First-principles data

Q: What does GFN1-xTB (tight binding) give for vanadium tungsten carbide (V3WC4) (P4/mmm)?
A: The bulk modulus B is 276 GPa.

Task: estimate the DFT (PBEsol) result for Mg4CdS4Te (I4/m).
Answer: electron effective mass m* 0.33 m_0

Q: What does DFT (LDA) give for the Ba-Sr-Mg compound Ba3SrMg4 (P4/mmm) (+3% uniaxial strain along [001])?
A: The density of states N(E) averaged over approximately EF ± 0.2 eV is 0.770 states/eV per atom and the uniaxial stress (tension positive) is 0.459 GPa.

Task: estimate the EAM (force field) result for the Ta-Co compound TaCo5 (P-62m) (remark: without LO-TO splitting).
Answer: highest phonon wavenumber at q = 0 (without LO–TO splitting) 311 cm^-1